Computed values

With HSE12s+SOC, we obtain for a La₂Ni₂Zn(100) slab [Immm] (film 4.3 angstroms in thickness) an electron work function of 2.80 eV.
Calculations on MgAgCl₃ [P2₁/m] with r²SCAN (remark: doubtful: it includes the strain energy of another functional's geometry) yield an E_form of -1.51 eV per atom.
Calculations on an Au₆Cu₇(101̄1) slab [R3̄m] (film 8.4 angstroms in thickness) with GGA-PBEsol yield a surface energy σ of 1.31 J/m2.
Calculations on a Pt₂GeBi(010) slab [Pbcm] (film 3.6 angstroms in thickness) with HSE06 yield a density of electronic states g(E) within roughly 0.2 eV on either side of the Fermi level of 0.463 states/eV per atom.
With SOGGA, we obtain for Ag incorporated on the Au sublattice in YNiAu [P2₁/c] (1-in-8 replacement) (remark: doubtful: it includes the strain energy of another functional's geometry) a substitution energy of 0.76 eV.
With EAM (force field), we obtain for the (110) surface of Fe3Co2Ni3 [P4mm] (6.9 Å film) a surface energy σ of 1.80 J/m2.
With HSE06, we obtain for Sr₂PdCuAs₂ [P6̄m2] (remark: doubtful) a density of electronic states g(E) within roughly 0.4 eV on either side of the Fermi level of 0.199 states/eV per atom.
With r²SCAN, we obtain for Mg₂YCu₉ [R3̄m] an a of 4.976 Å and a lattice parameter c of 23.93 Å.
Calculations on Pd incorporated on the Ni sublattice in CaYNi₄Si₄ [Cmmm] (1-in-12 replacement) with r²SCAN yield a density of electronic states g(E) within roughly 0.4 eV on either side of the Fermi level of 0.588 states/eV per atom.
Calculations on Te substituting for Ag in AgC2N3 [Pnma] (1 in 8) with LDA (remark: doubtful: it includes the strain energy of another functional's geometry) yield a substitution energy of 1.87 eV.
Calculations on a neutral Yb-on-Al antisite (14-fold site) in YbCu₄Al₈ [Immm] (supercell size: 26 atoms) with HSE06 yield a density of electronic states g(E) within roughly 0.4 eV on either side of the Fermi level of 0.216 states/eV per atom.
With PET-OMat-S (machine-learned potential), we obtain for a neutral Ga-on-Al antisite (site 1 of 2) in InGa₄Al₂N₇ [Cm] (42-atom simulation cell, with respect to the elemental phases) a ΔEf of 1.76 eV.
With r²SCAN, we obtain for a neutral H interstitial in Sc3N2 [P-3m1] (35-atom cell) a displacement d_max of the most displaced host atom of 0.017 Å.
With mBEEF, we obtain for Co2Al2Ge [P-3m1] a density of electronic states g(E) within roughly 0.4 eV on either side of the Fermi level of 0.601 states/eV per atom.
Calculations on Cu incorporated on the Fe sublattice in SrFe₂In₃ [Cmcm] (1-in-8 replacement) with HSE06 (remark: not the ground state) yield a substitution energy of -0.43 eV.
Calculations on the (11-20) surface of Hg2ZnTe3 [P3m1] (9.0 Å film) with HSE06 (remark: doubtful: it includes the strain energy of another functional's geometry) yield a surface energy σ of 0.14 J/m2.